Computed values

| Compound | Space group | Case | Theory | Remark | Result |
|---|---|---|---|---|---|
| the aqueous cleavage of the Si-O bond of Si(OH)3-OSn(OH)3 (a cluster model of a silicate of Sn) by water (helped by H3PO4) | - | 3 further explicit waters, etchant at 1 mol/L, associative path | r2SCAN-D4/SMD//B3LYP-D4 | this method missed its lab check; the change with temperature is unreliable; the metal has fewer neighbors than in many solids, so may react far more easily than its film; the metal may hold too few waters; forms with a further bridge, which can be much lower, were left out | lg(k/s⁻¹) per bond from Eyring theory at 80 °C and c(etchant) = 1 mol/L 3.1; lg(k/s⁻¹) per bond from Eyring theory at 160 °C and c(etchant) = 1 mol/L 4.8 |
| gas-phase reaction Mo(NEtMe)4 → Mo(NHMe)(NEtMe)3 + C2H4 | - | - | r2SCAN-D4//PBE0-D3(BJ) | not checked against measurements | enthalpy of reaction at 298 K 93.2 kJ mol⁻¹ |
| protonolysis reaction RhH(CO)4(g) + HCOOH(g) → Rh(HCOO)(CO)4(g) + H2(g) | - | - | ωB97X-D3(BJ) | - | ΔS_r(T = 298 K, P = 1 bar) -38.1 J/(mol K); change in zero-point energy on reaction -21.2 kJ mol⁻¹ |
| rock-salt MgO with 8 Be for Mg in 16 formula units | - | one quasi-random cell, stress-free, space group P1, pseudocubic axes a ≤ b ≤ c, single domain at 0 K and fixed strain | PBEsol | the same calculation in r2SCAN+rVV10 missed its lab check; the rock-salt cell is probably only metastable; r2SCAN+rVV10 misses the rise in permittivity seen in real (Be,Mg)O films | mean static relative permittivity 13.7; static κ along the a axis 10.5; static dielectric constant along b 17.4; static dielectric constant along c 13.2 |
| rutile GeO2 | - | Ge vacancy defect (Vac_{Ge}), charge -2, spin 1, about Ci symmetry, nucleus: Ge with 6 O at 1.77 to 1.95 Å, 3.5 Å from the atom with the most spin, mean of 2 alike | DD-PBE0 on HSE06 geometries | the isotropic part lacks core polarization | ⁷³Ge Fermi contact hyperfine interaction 0.62 MHz; anisotropic ⁷³Ge hyperfine coupling constant b (A∥ = a + 2b) -0.03 MHz |
| CH2OH on CH2CHCH2-precovered Mo(110) (2.7 CH2CHCH2/nm²) | - | supercell area of 1.12 nm² | rev-vdW-DF2 | - | shortest C–Mo bond length between adsorbate and surface 2.25 Å; shortest H–Mo bond length between adsorbate and surface 2.14 Å; shortest O–Mo bond length between adsorbate and surface 2.33 Å; maximum C–H bond distance in the adsorbate 1.13 Å; adsorbate C–O bond length 1.50 Å; adsorbate O–H bond length 0.98 Å |
| Al diffusion along the coincidence interface of Cu(111) with N-terminated TiN(111) | - | matched at 4:3 surface cells, rotated by 30°, TiN strained by -2.4% and -2.4% | RPBE | the same calculation in r2SCAN missed its lab check; an idealized interface | E_m(Al_Cu–V_Cu) along [-101] 0.72 eV; E_m(Al_Cu–V_Cu) along [1-21] 0.72 eV |
| the gas-phase oxidative addition PtCl2(CO) + SiH2Cl2 → Pt(SiH2Cl)Cl3(CO) | - | - | transition-state theory with Eckart tunneling on PBE0-D3(BJ)//ωB97X-D3(BJ) | the same calculation in ωB97M-V missed its lab check on rates; part of the path wasn't followed, so the barrier may be higher; overstated, as the saddle lies below the reactants; may be far slower at low pressure | log₁₀ of the second-order rate constant (cm³ molecule⁻¹ s⁻¹) in the infinite-pressure limit at 100 °C -12.4; log₁₀ of the second-order rate constant (cm³ molecule⁻¹ s⁻¹) in the infinite-pressure limit at 200 °C -13.0; log₁₀ of the second-order rate constant (cm³ molecule⁻¹ s⁻¹) in the infinite-pressure limit at 300 °C -13.4; log₁₀ of the second-order rate constant (cm³ molecule⁻¹ s⁻¹) in the infinite-pressure limit at 400 °C -13.7 |
| amorphous HfO2 film surface with an areal OH density of 6.7/nm² | - | inhibitor layer of pivalic acid (bound by tBuCOOH + OH* → C5H9O2* + H2O), surface cell area 1.19 nm² | rev-vdW-DF2//r2SCAN+rVV10 | r2SCAN+rVV10 missed its lab check on layers' densities and losses; one patch of a glass that a learned potential made | saturation density of molecules, until sites are exhausted or further molecules bind over 1.0 eV more weakly than the first 3.3 molecules per nm² |
| H transfer from adsorbed N2H4 to adsorbed acac, giving Hacac* + NH2NH*, on Ir(111) | - | Hacac: acetylacetone (enol), acac: acetylacetonate | harmonic transition-state theory on optB88-vdW//rev-vdW-DF2 | the same calculation in rev-vdW-DF2 missed its lab check on barriers | log10(k_f/s⁻¹) at 200 °C, per site at unit coverages 12.0; log10(k_f/s⁻¹) at 300 °C, per site at unit coverages 12.0; log10(k_f/s⁻¹) at 400 °C, per site at unit coverages 12.1; log10 k_b (s⁻¹ per site, unit coverages) at 300 °C 11.0 |
| wurtzite ZnO | P63mc | H at an interstitial site (H_{i}), charge state +1, C_3v symmetry | RPBE at r2SCAN's lattice | - | H–O bond length at the defect 0.971 Å |
| otherwise H-covered Ge(001)-2×1 | - | reaction Br* + H* → HBr(g) (recombinative desorption) at the two atoms of one dimer (Ge-Br and Ge-H), 2.56 nm² cell | RPBE//r2SCAN+rVV10 | not checked against measurements | reaction energy to the separated products 1.59 eV; pre-desorption reaction energy (to adsorbed products) 1.61 eV; desorption energy of the volatile product -0.01 eV |
| SiO2(101) (α-cristobalite, 4.9 F/nm²) | - | etch step (*O)3SiF + CF4(g) → (*O)2SiF2 + *OCF3 (CF4 breaking the Si-O back bond), cell area 1.63 nm² | r2SCAN+rVV10 | charges from the smooth valence density | net charge of the gas-derived atoms at the transition state from Bader analysis -0.06 e; Σq_Bader (gas-derived atoms, products adsorbed) -0.27 e |
| clean TiN(100) surface | - | full inhibitor layer of (diethylamino)trimethylsilane (bound by SiMe3(NEt2) → SiC7H18N* + ½ H2), inhibitor coverage 1.7 nm⁻² (molecules), 1.78 nm² cell | rev-vdW-DF2//r2SCAN+rVV10 | r2SCAN+rVV10 missed its lab check on layers' densities and losses; this layer may not form | layer-averaged reaction energy per molecule -0.42 eV; ΔE_rxn for re-adsorbing the most weakly bound molecule -0.51 eV |
| ferroelectric LiTaO3 | R3c | N at an interstitial site (N_{i}) | DD-RSH-CAM | - | closest nitrogen–oxygen distance, charge state +3 1.23 Å; closest nitrogen–oxygen distance, charge state +2 1.33 Å; closest nitrogen–oxygen distance, charge state 0 1.30 Å; closest nitrogen–oxygen distance, charge state -1 1.46 Å; closest nitrogen–tantalum distance, charge state -3 2.05 Å |
| amorphous In-Ga-Zn oxide (In:Ga:Zn = 5:1:6) | - | In atom (neighbours O at 2.01, 2.06, 2.19, 2.20 and 2.40 Å; nearest metal In at 3.17 Å; 3.94 Å from the defect) at an O vacancy holding two H (charge +1; as one H on metal and a hydroxyl; the missing O was bonded to 2 In and 1 Ga; nearest metals Ga at 1.9 Å, In at 2.4 Å, In at 2.5 Å, Zn at 3.2 Å and Zn at 3.7 Å) | LAK on r2SCAN geometries | not checked against measurements; a learned potential made the glass; the isotropic part lacks core polarization; this form is never the stable one in HSE06 | isotropic hyperfine parameter a for In-115 65.6 MHz; principal ¹¹⁵In hyperfine coupling constant of least magnitude 63.6 MHz; middle eigenvalue of the In-115 hyperfine matrix (ordered by magnitude) 64.2 MHz; principal ¹¹⁵In hyperfine coupling constant of greatest magnitude 69.1 MHz |